Task: estimate the RPBE result for aluminum vacancy diffusion along the Σ3(112)[1-10] STGB in CsCl-structured NiAl (remark: not checked against measurements).
Answer: E_segr vs the same defect in bulk NiAl (<0 = bound) -0.34 eV